Simulation summary

tetragonal Sc2Cs2Sb2S (I4/mmm, No. 139) by r2SCAN+rVV10 => abs(C_Q) for Sc 18.8 MHz, Sc NQR frequency ν_NQR (highest line) 3.66 MHz, principal EFG component V_zz at the Sb site -3.86 ×10²¹ V/m², Sb-site field-gradient asymmetry parameter 0.00, abs(C_Q) for Sb 50.7 MHz, Sb NQR frequency ν_NQR (highest line) 15.2 MHz
cubic Tm2C3O9 (I213, No. 199) by DFT-r2SCAN => minimum carbon–oxygen bond distance d_min 1.27 angstrom, minimum thulium–oxygen bond distance d_min 2.29 angstrom